Computed values

Within r2SCAN ΔSCF on HSE06 geometries, a Ge atom (bonded to 2 Si at 2.39 to 2.69 Å and 2 Ge at 2.45 to 2.52 Å; 2.1 Å from the defect's centre; 6.6 Å into the Si0.5Ge0.5 from the interface) at a Ge vacancy (charge -2; 7.8 Å into the Si0.5Ge0.5 from the interface) in a stack of pseudomorphic Si0.5Ge0.5 on Si(001) (remark: atoms' shifts narrowly missed their lab check; one small model of the interface) is found to have a core-level Ge 2p binding-energy shift (relative to the same atom without the defect) of -0.89 eV.
The S<sub>Ge</sub>–Sb<sub>Ge</sub> center in diamond-cubic Ge (at the measured lattice, charge +1, atom: Ge with 1 S at 2.39 Å and 3 Ge at 2.44 to 2.47 Å, 2.4 Å from the defect) was studied in HSE06 ΔSCF on r2SCAN geometries (remark: such values missed their lab check; one k-point can split like atoms by about 0.3 eV), where its core-level Ge 2p binding-energy shift (relative to the perfect crystal) equals 0.79 eV.
Within PBEsol ΔSCF on HSE06 geometries, a Ge atom (bonded to 1 F at 1.82 Å and 3 Ge at 2.42 to 2.58 Å; bonded to the added F; 0.8 Å into the Ge from the interface) at a Ge dangling bond (backed by three Ge) with added F (charge 0; at the interface) in a stack of HfO<sub>2</sub> on (001) germanium (remark: atoms' shifts narrowly missed their lab check; one small model of the interface) is found to have a core-level Ge 2p binding-energy shift (relative to the mean line inside the Ge without the defect) of 0.66 eV, an initial-state part of the Ge 2p shift (relative to the mean line inside the Ge without the defect) of 0.44 eV and a final-state (screening) part of the Ge 2p shift (relative to the mean line inside the Ge without the defect) of 0.22 eV.
Within PBEsol ΔSCF on HSE06 geometries, a Ge atom (bonded to 4 Ge at 2.43 to 2.48 Å; 3.3 Å from the defect's centre; 5.0 Å into the Ge from the interface) at interstitial H (charge +1; 7.3 Å into the Ge from the interface) in a stack of GeO<sub>2</sub> on (001) germanium (remark: atoms' shifts narrowly missed their lab check; one small model of the interface) is found to have a core-level Ge 2p binding-energy shift (relative to the same atom without the defect) of 0.29 eV, an initial-state part of the Ge 2p shift (relative to the same atom without the defect) of 0.30 eV and a final-state (screening) part of the Ge 2p shift (relative to the same atom without the defect) of -0.01 eV.